DFT results

[r²SCAN+rVV10] FeWO₄Cl [P4/nmm, no. 129], two-dimensional (2D) nanosheet, 1 monolayer (remark: not the ground state): electron affinity = 6.37 eV
[LDA] IrRhCoAl₃ (110) [P4mm, no. 99], 6.2 Å thick (remark: doubtful): electron work function = 5.01 eV
[HISS] Y₅NiAu₄ (101) [P4/mmm, no. 123], 6.9 Å thick (remark: doubtful: it includes the strain energy of another functional's geometry): E_surf = 1.18 J/m2
[AM05] Cs₂GeCl₄Br₂ (100) [I4/mmm, no. 139], 11.1 Å thick: E_surf = 0.12 J/m2